First-principles data

formula, symmetry, functional, "r2SCAN square-wire resistivity ρ (w = 8 nm, T = 300 K) [μΩ cm]"
ScTi₂N₃, I4/mmm, r²SCAN, 39.2